rev-vdW-DF2//r2SCAN+rVV10 run on methylated a-SiO₂ representing SiOCH, with surface densities of 2.8 nm⁻² for Si-CH₃ and 1.4 nm⁻² for OH, reaction O-[C3H9Si]* + Ru(EtCp)2 → O-Ru(EtCp)* + [C3H9Si]EtCp (Ru(EtCp)2 = bis(ethylcyclopentadienyl)ruthenium) at a full inhibitor layer of (diethylamino)trimethylsilane (bound by SiMe3(NEt2) + H* → SiC3H9* + C4H11N; 0.7 per nm²), 1.45 nm² supercell (remark: not checked against measurements; from a constrained structure, not a true saddle; one patch of a glass that a learned potential made; the slab may have a lower form) finished: energy of the transition state with respect to the separated reactants = 3.70 eV, transition-state energy relative to the adsorbed state = 4.42 eV